First-principles data

- InGaZnO$_4$ quenched into the amorphous state at 3 K ps⁻¹, Zn atom (bonded to 5 O; 2.66 Å from the defect) at interstitial H (charge +1; as a hydroxyl; nearest metals Zn at 2.3 Å, Ga at 2.4 Å, Zn at 2.4 Å, In at 2.6 Å and Zn at 2.7 Å): HSE06 on r²SCAN geometries (remark: such values missed their lab check; a learned potential made the glass) ⁶⁷Zn NMR quadrupolar coupling parameter C_Q -15.8 MHz
- hydroxylated ($\bar{1}$11) surface of monoclinic ZrO$_2$, with 4.5 bridging OH groups per nm², reaction O-[C4H12NSi]* + Hf(NMe2)4 → O-Hf(NMe2)3* + [C4H12NSi]NMe2* (Hf(NMe2)4 = tetrakis(dimethylamido)hafnium) at a full inhibitor layer of bis(dimethylamino)dimethylsilane (bound by SiMe2(NMe2)2 + H* → SiC4H12N* + C2H7N; 2.3 per nm²), 1.33 nm² of surface per supercell: rev-vdW-DF2//r²SCAN+rVV10 (remark: not checked against measurements; from a constrained structure, not a true saddle; the reference layer relaxed to a lower form) apparent activation energy relative to the separated reactants 3.59 eV, transition-state energy relative to the adsorbed state 4.07 eV